Calculated properties

According to HSE, tetragonal Ga<sub>3</sub>BSb<sub>4</sub> in #115 has a mass per unit volume of 5.672 g/cm3, a mean nearest-neighbour (NN) spacing of 2.538 Å, an a-axis length of 4.157 Å, a c-axis length of 11.98 Å and a mean distance d<sub>avg</sub> of the 4 nearest atoms from the Sb site of 2.565 Å.
According to r²SCAN, MgTlO6Cl in P312 has a mass per unit volume of 6.108 g/cm3, a mean nearest-neighbour (NN) spacing of 1.786 Å, an a-axis length of 4.957 Å, a c-axis length of 4.601 Å and a mean distance d<sub>avg</sub> of the 6 nearest atoms from the Cl site of 1.684 Å.
At the r²SCAN level, tetragonal ordered SrCdSi<sub>0.25</sub>Ge<sub>0.75</sub> in #107 shows a mass per unit volume of 5.527 g/cm3, a mean nearest-neighbour (NN) spacing of 3.000 Å, an a-axis length of 6.434 Å, a c-axis length of 15.18 Å and a mean distance d<sub>avg</sub> of the 9 nearest atoms from the Sr site of 3.347 Å.
According to HSE, cubic AlK<sub>2</sub>LiCl<sub>6</sub> in #225 has a mass per unit volume of 2.292 g/cm3, a mean nearest-neighbour (NN) spacing of 2.579 Å, an a-axis length of 9.800 Å and a mean distance d<sub>avg</sub> of the 12 nearest atoms from the K site of 3.467 Å.
According to r²SCAN, AlGaAs2O8 in I-4m2 has a mass per unit volume of 5.144 g/cm3, a mean nearest-neighbour (NN) spacing of 1.725 Å, an a-axis length of 6.237 Å, a c-axis length of 6.217 Å, a mean separation ⟨d⟩ between gallium and its 4 closest neighbors of 1.936 Å and a mean separation ⟨d⟩ between aluminum and its 4 closest neighbors of 1.909 Å.
At the r²SCAN level, cubic ZrS<sub>2</sub> in #227 shows a mass per unit volume of 3.607 g/cm3, a mean nearest-neighbour (NN) spacing of 2.571 Å, an a-axis length of 10.46 Å and a mean separation ⟨d⟩ between zirconium and its 6 closest neighbors of 2.571 Å. In the lab, ZrS2 (C6 (CdI2 type), P-3m1) shows a density of 3.87 g/cm³ (298 K).
According to GGA-PBEsol, Pb<sub>2</sub>MgCrO<sub>6</sub> in I4/m has a mass per unit volume of 8.435 g/cm3, a mean nearest-neighbour (NN) spacing of 1.995 Å, an a-axis length of 5.409 Å, a c-axis length of 7.897 Å and a mean distance d<sub>avg</sub> of the 12 nearest atoms from the Pb site of 2.744 Å.
At the r²SCAN level, CuInSe2 in P-4m2 shows a mass per unit volume of 5.678 g/cm3, a mean nearest-neighbour (NN) spacing of 2.473 Å, an a-axis length of 4.126 Å, a c-axis length of 5.778 Å and a d<sub>min</sub>(Cu–any atom) of 2.425 Å. As measured, CuInSe2 (chalcopyrite, I-42d) has a density of 5.77 g/cm³.
At the r²SCAN level, trigonal Au<sub>3</sub>Mg<sub>2</sub>Sb in #164 shows a mass per unit volume of 10.83 g/cm3, a mean nearest-neighbour (NN) spacing of 2.808 Å, an a-axis length of 4.581 Å, a c-axis length of 6.425 Å and an average Au-site bond length (first coordination sphere) of 3.148 Å.
According to r²SCAN, rhombohedral CoCd<sub>2</sub>MgO<sub>4</sub> in #160 (remark: not the ground state) has a mass per unit volume of 5.551 g/cm3, a mean nearest-neighbour (NN) spacing of 2.035 Å, an a-axis length of 3.368 Å, a c-axis length of 33.99 Å and a mean distance d<sub>avg</sub> of the 4 nearest atoms from the Co site of 2.006 Å.
At the r²SCAN level, B5N2P2As in R3m shows a mass per unit volume of 3.706 g/cm3, a mean nearest-neighbour (NN) spacing of 1.761 Å, an a-axis length of 3.026 Å, a c-axis length of 37.12 Å and an average B-site bond length (first coordination sphere) of 1.824 Å.
At the r²SCAN level, CaPbO2S in P4mm shows a mass per unit volume of 5.514 g/cm3, a mean nearest-neighbour (NN) spacing of 2.270 Å, an a-axis length of 3.964 Å, a c-axis length of 5.968 Å and a mean distance d<sub>avg</sub> of the 4 nearest atoms from the Pb site of 2.178 Å.
At the r²SCAN level, monoclinic ordered La<sub>3</sub>As<sub>0.5</sub>P<sub>1.5</sub> in #8 shows a mass per unit volume of 5.066 g/cm3, a mean nearest-neighbour (NN) spacing of 2.940 Å, an a-axis length of 22.11 Å, a unit-cell parameter b of 4.262 Å, a c-axis length of 7.384 Å and an angle β between the conventional lattice vectors a and c of 109.3 degrees.
At the r²SCAN level, Cs4Sn4BrCl11 in Pm shows a mass per unit volume of 3.722 g/cm3, a mean nearest-neighbour (NN) spacing of 2.849 Å, an a-axis length of 9.116 Å, a unit-cell parameter b of 4.320 Å, a c-axis length of 16.72 Å and an angle β between the conventional lattice vectors a and c of 90.31 degrees.
At the r²SCAN level, orthorhombic ordered SrRu<sub>2</sub>Si<sub>0.5</sub>Ge<sub>1.5</sub> in #38 shows a mass per unit volume of 7.201 g/cm3, a mean nearest-neighbour (NN) spacing of 2.570 Å, an a-axis length of 6.080 Å, a unit-cell parameter b of 6.077 Å, a c-axis length of 10.30 Å and a mean separation ⟨d⟩ between germanium and its 4 closest neighbors of 2.434 Å.
At the r²SCAN level, hexagonal MoTa<sub>2</sub>N<sub>3</sub> in #190 shows a mass per unit volume of 12.34 g/cm3, a mean nearest-neighbour (NN) spacing of 2.065 Å, an a-axis length of 5.186 Å, a c-axis length of 5.776 Å and a mean distance d<sub>avg</sub> of the 6 nearest atoms from the Mo site of 2.158 Å.